| Formula | Space group | Theory | Volume per atom [Å³ per atom] |
|---|---|---|---|
| Cr2 Ni3 O6 | C2/m | r2SCAN+U | 10 |
| Ca23HgSb8(BO3)8 | P3m1 | r2SCANh | 18 |